Compound; Space group; Case; Functional; Remark; Result
Zr4PdAu; P4/mmm; (110)-oriented surface, 4.7 Å slab; r²SCAN; -; WF 3.91 eV
Ga5Al7; C2/m; neutral Ga monovacancy (next to 10 Al and 2 Ga), supercell of 36 atoms, under aluminum-rich conditions; HSE06; doubtful: it includes the strain energy of another functional's geometry; defect formation enthalpy ΔH_f 0.35 eV
Cs2TcBr6; Fm-3m; -; mBEEF; -; N(E) within ~0.2 eV of E_F 1.664 states/eV per atom
MgPb2Se3; P-3m1; (10-10)-oriented surface, 7.2 Å slab; WC; -; E_vac − E_VBM 4.73 eV
ordered YHf0.5Zr0.5N2; P2/m; neutral antisite Zr on the Hf sublattice, 32 atoms/cell; GGA-PBEsol; -; N(E) within ~0.4 eV of E_F 0.225 states/eV per atom
RbAgCl3; C2/c; -; GGA-PBEsol; -; computed bandgap 0.00 eV
CrIr2Zn; P4/mmm; -; GGA-PBEsol; -; volume per atom 13.1 Å^3/atom
Ti17MoSi6C6; Amm2; -; optPBE-vdW; -; N(E) within ~0.4 eV of E_F 0.604 states/eV per atom